First-principles data

Calculations on Li2MgH4 [Cmmm] with r²SCAN+rVV10 yield a formation energy from the elements of -0.4 eV atom⁻¹.

With r2SCAN meta-GGA, we obtain for the (10-10) facet of Cu2GaAlO4 [P-3m1] a γ_surf of 1.0 J/m^2.